First-principles data

| Formula | Space group | Case | Functional | Remark | 300 K Seebeck coefficient when doped to 1e+18 carriers per cubic centimeter [μV/K] | 300 K Seebeck coefficient when doped to 1e+19 carriers per cubic centimeter [μV/K] | 300 K Seebeck coefficient when doped to 1e+20 carriers per cubic centimeter [μV/K] | 300 K Seebeck coefficient when doped to 1e+21 carriers per cubic centimeter [μV/K] |
|---|---|---|---|---|---|---|---|---|
| Cs2NaErCl6 | Fm-3m | n-type conduction | r2SCAN+SOC | - | -612 | -414 | -226 | -88 |
| vacancy-ordered double perovskite Cs2TeI6 | - | valence-band holes | r2SCAN+SOC | The undoped crystal's own electrons and holes change the coefficient by 10 μV/K or more up to 10¹⁸ per cm³ at 900 K, and the second set's often at heavier doping and lower temperature too. Those values hang on the gap, and on giving electrons and holes the same relaxation time. r2SCAN usually makes a gap too narrow. HSE06 gives these bands a gap of 1.58 eV | 658 | 460 | 266 | 98 |
| ZnAl2Se3S | P1 | valence-band holes | r2SCAN+SOC | - | 638 | 442 | 261 | 109 |
| AgAuF6 | R-3 | holes | HSE06+SOC | - | 712 | 514 | 317 | 135 |
| BiNbO4 | C2/c | valence-band holes | r2SCAN+SOC | - | 600 | 404 | 220 | 70 |
| Ba8In8O19 | Cm | electrons | r2SCAN+SOC | - | -417 | -225 | -75 | -11 |
| AuScSnTe3 | P2_1/m | n-type conduction | HSE06+SOC | - | -478 | -285 | -131 | -52 |
| NaNbO2F2 | P2_1/c | n-type conduction | HSE06+SOC | - | -737 | -538 | -340 | -140 |